DFT results

[r²SCAN] CaRh₄Zn₈ in I4/mmm: shear modulus = 52.5 GPa, Young's modulus = 137 GPa, Poisson ratio = 0.31, density = 8.06 g/cm³, hydrostatic bulk modulus = 119 GPa, universal anisotropy index = 1.1
[r²SCAN] La₂ScIr₃Ge₄ in P4̄m2: shear modulus = 42.0 GPa, Young's modulus = 114 GPa, Poisson ratio = 0.36, density = 10 g/cm³, hydrostatic bulk modulus = 132 GPa, universal anisotropy index = 0.19
[r²SCAN] Ca₂PdF₆ in Cmce: shear modulus = 37.8 GPa, Young's modulus = 98.9 GPa, Poisson ratio = 0.31, density = 4.12 g/cm³, hydrostatic bulk modulus = 84.7 GPa, universal anisotropy index = 0.11
[r²SCAN] CrThSe₃ in Pnma: shear modulus = 32.2 GPa, Young's modulus = 83.7 GPa, Poisson ratio = 0.30, density = 7.26 g/cm³, hydrostatic bulk modulus = 67.7 GPa, universal anisotropy index = 0.41